Calculated properties

DFT-r2SCAN run on HfO2 (P42/nmc) finished: net magnetic moment μ = 0.00 μB per atom